Calculated properties

compound  symmetry  system  method  remark  result
Na₂(NH₃)₂B₁₂H₁₂(011̄1) surface  #164  top layer a half layer of H, then a half layer of H and H₂B  r2SCAN+rVV10  -  surface relaxation Δz of the outer H atoms (relative to the slab center, outward positive) -0.02 Å
AcCl₃  #176  Hf at the Ac position, in the growth that favours it most  r2SCAN+rVV10 with HSE06 band edges  further charges may be stable  formation energy at the VBM for charge state +1 -1.99 eV; formation energy at the VBM for charge state 0 1.98 eV; formation energy at the VBM for charge state -1 7.46 eV; formation energy at the VBM for charge state -2 13.52 eV; formation energy at the VBM for charge state -3 20.01 eV
chalcopyrite AgInTe₂  -  Ho at the Ag position, in the growth that favours it most  r2SCAN+rVV10 with HSE06 band edges  further charges may be stable  formation energy at the VBM for charge state +2 0.71 eV; formation energy at the VBM for charge state +1 1.67 eV; formation energy at the VBM for charge state 0 2.65 eV
GeAsSe  #52  F at the Se position  HSE  -  emission bandwidth at room temperature for hole capture by a center of charge 0 0.45 eV